sixfold-coordinated site on ScF3(100), ligand transfer F* + AlCl(CH3)2 → CH3* + AlFCl(CH3), which hands CH3 to a top Sc atom (originally bonded to 6 F), 1.62 nm² surface cell
functional: rev-vdW-DF2//r2SCAN+rVV10
remark: not checked against measurements
initial-state adsorption energy E_ads (negative values indicate binding): -1.84 eV
ΔEr from isolated reactants to desorbed products: 0.70 eV
reaction energy before product desorption, relative to the separated reactants: -1.72 eV
energy to desorb the gaseous product: 2.42 eV

(111)B-oriented GaAs with a clean 2×2 surface, reaction Si2H6(g) → SiH3* + SiH3* (dissociative adsorption) at two atoms of one trimer (bare As and bare As), 1.66 nm² surface cell
functional: HSE06-D3(BJ)//r2SCAN+rVV10
remark: not checked against measurements
binding energy before reaction (negative if bound): -0.62 eV
product energy referenced to the separated reactants: -0.74 eV

hydroxylated α-Al2O3(0001) with 5.1 terminal OH and 5.1 bridging OH per nm², reaction O-H* + SiH3(NiPr2) → O-SiH3* + HNiPr2 (first ligand exchange), 1.37 nm² surface cell
functional: RPBE//r2SCAN+rVV10
remark: not checked against measurements
binding energy before reaction (negative if bound): 0.36 eV
reaction energy after desorption of the gaseous product, relative to the separated reactants: -0.76 eV
reaction energy ΔE, separated reactants → adsorbed products (before desorption): -0.14 eV
desorption energy of the volatile product: -0.62 eV

(101)-oriented alpha-cristobalite SiO2 with a silanol number of 4.9 OH/nm2 (all single silanols), reaction O-Ti(OEt)3* + H → O-Ti(OEt)2* + EtOH (ligand's removal by a hydrogen atom; following O-H* + Ti(OEt)4 → O-Ti(OEt)3* + EtOH; the grafted Ti is bonded to one O of the surface), 1.63 nm² supercell
functional: HSE06-D3(BJ)//r2SCAN+rVV10
remark: not checked against measurements
initial-state adsorption energy ΔE_ads (negative if energetically favourable): 0.01 eV
ΔE from infinitely separated reactants to infinitely separated products: -0.50 eV
ΔE (separated reactants → adsorbed products, before desorption): -1.20 eV
energy of desorption of the volatile reaction product: 0.70 eV

amorphous Si2N2O surface with 1.7 NH2/nm², 3.4 OH/nm² and 3.4 NH/nm², etch step (*NH)2(*O)Si(OH) + HF(g) → (*NH)2SiF(OH) + *OH (HF breaking the Si-O back bond, with a neighbouring group of the surface as the proton's relay), site: Si, initial bonds: O 1.62 Å, O 1.66 Å, N 1.70 Å, N 1.73 Å, bond broken: 1.66 Å, cell area: 1.18 nm²
functional: rev-vdW-DF2//r2SCAN+rVV10
remark: not checked against measurements; one patch of a glass that a learned potential made; one site of one small amorphous model; the surface is metastable, as it has a lower form
binding energy of the reactant to the surface (negative if bound): -0.81 eV

Ge(110), with one F on each top Ge atom, etch step (*Ge)(*GeF)2GeF + H2O(g) → (*Ge)(*GeF)2Ge(OH) + HF(g) (H2O replacing F), 1.36 nm² cell
functional: RPBE//r2SCAN+rVV10
remark: not checked against measurements
binding energy of the reactant to the surface (negative if bound): -0.10 eV
relative energy of the separated products (separated reactants = 0): 0.13 eV
energy of the adsorbed products relative to the separated reactants: 0.54 eV
E_des of the gaseous product: -0.41 eV

Si(110), with one H on each top Si atom, etch step (*Si)(*SiH)2SiF + H2O2(g) → (*Si)(*SiH)SiF(OH) + *SiH(OH) (H2O2 breaking the Si-Si chain bond), 1.25 nm² cell
functional: rev-vdW-DF2//r2SCAN+rVV10
remark: not checked against measurements
binding energy of the reactant to the surface (negative if bound): -0.26 eV
relative energy of the product (separated reactants = 0): -3.91 eV

(2×1) phase of H-capped Si(001), reaction CH3(g) + H* → CH4(g) (abstraction by a radical) at a surface Ge atom next to Ge, 2.36 nm² supercell
functional: r2SCAN+rVV10
remark: not checked against measurements
initial-state adsorption energy ΔE_ads (negative if energetically favourable): -0.12 eV
ΔE from infinitely separated reactants to infinitely separated products: -1.46 eV
ΔE (separated reactants → adsorbed products, before desorption): -1.57 eV
energy of desorption of the volatile reaction product: 0.11 eV

GaN(10-10) with all outermost Ga and N atoms singly capped by F and H respectively, etch step *NH + HI(g) → I (on 1 Ga) + *NH-H (HI splitting its H-I bond), 0.99 nm² surface cell
functional: r2SCAN+rVV10
remark: not checked against measurements
binding energy of the reactant to the surface (negative if bound): -0.48 eV
relative energy of the product (separated reactants = 0): 0.86 eV

InSb(110) surface without adsorbates, reaction AsH2C(CH3)3(g) → AsHC(CH3)3* + H* (dissociative adsorption; AsHC(CH3)3 goes to the In atom and H to the Sb atom) at two bonded surface atoms (bare In and bare Sb), 1.80 nm² surface cell
functional: r2SCAN+rVV10
remark: not checked against measurements
binding energy before reaction (negative if bound): -0.90 eV
product energy referenced to the separated reactants: -0.55 eV

(100) LiF surface, ligand transfer F* + SiH2Cl2 → Cl* + SiH2FCl, which hands Cl to a top Li atom (originally bonded to 5 F), 1.18 nm² surface cell
functional: HSE06-D3(BJ)//r2SCAN+rVV10
remark: not checked against measurements
initial-state adsorption energy E_ads (negative values indicate binding): -0.52 eV
ΔEr from isolated reactants to desorbed products: -0.26 eV
reaction energy before product desorption, relative to the separated reactants: -0.81 eV
energy to desorb the gaseous product: 0.55 eV

clean InAs(001)-β2(2×4), reaction AsH2C(CH3)3(g) → AsHC(CH3)3* + H* (dissociative adsorption) at the two atoms of one dimer (bare As and bare As), for a top dimer in a 2.96 nm² periodic cell
functional: rev-vdW-DF2//r2SCAN+rVV10
remark: not checked against measurements; the adsorbed state is at another site
binding energy before reaction (negative if bound): -0.82 eV

surface-fluorinated rutile-type SnO2(110) with an areal F density of 9.3 nm⁻², ligand transfer F* + AlCl2(CH3) → Cl* + AlFCl(CH3), which hands Cl to a top Sn atom (originally bonded to 5 O and 1 F), 1.29 nm² surface cell
functional: HSE06-D3(BJ)//r2SCAN+rVV10
remark: not checked against measurements; sensitive to the slab's thickness
initial-state adsorption energy E_ads (negative values indicate binding): -1.37 eV
reaction energy before product desorption, relative to the separated reactants: -1.71 eV
reaction energy with the surface in its lowest-energy configuration found, separated reactants to separated products: -0.55 eV

hydroxylated monoclinic ZrO2(-111), with 2.3 terminal OH, 2.3 bridging OH and 2.3 H2O per nm², reaction O-H* + WF6 → O-WF5* + HF (first ligand exchange), 1.33 nm² cell
functional: rev-vdW-DF2//r2SCAN+rVV10
remark: not checked against measurements
initial-state adsorption energy ΔE_ads (negative if energetically favourable): -1.37 eV
ΔE from infinitely separated reactants to infinitely separated products: -1.05 eV
ΔE_rxn (separated reactants → separated products, best site found): -1.17 eV
ΔE (separated reactants → adsorbed products, before desorption): -1.59 eV
energy of desorption of the volatile reaction product: 0.55 eV

4H-SiC(000-1) surface with each topmost C atom terminated by one H atom, etch step (*Si)3CH + CF3(g) → (*Si)3C• + CHF3(g) (CF3• taking H), 0.98 nm² surface cell
functional: HSE06-D3(BJ)//r2SCAN+rVV10
remark: not checked against measurements; on the hexagonally stacked one of this polytype's two terraces
binding energy of the reactant to the surface (negative if bound): -0.17 eV
relative energy of the separated products (separated reactants = 0): -0.24 eV
energy of the adsorbed products relative to the separated reactants: -0.54 eV
E_des of the gaseous product: 0.30 eV

MgF2(110), ligand transfer F* + Al(CH3)3 → CH3* + AlF(CH3)2, which hands CH3 to a top Mg atom (originally bonded to 5 F; already with 1 CH3 in place of as many F), 1.58 nm² cell
functional: RPBE//r2SCAN+rVV10
remark: not checked against measurements
initial-state adsorption energy E_ads (negative values indicate binding): 0.01 eV